Computed values

Compound & Symmetry & Case & Functional & Total magnetic moment per atom [μB per atom] \\
\hline
NiMnGe & P6$_3$/mmc & ↑↑↓↓ spin order & WC & 0.00 \\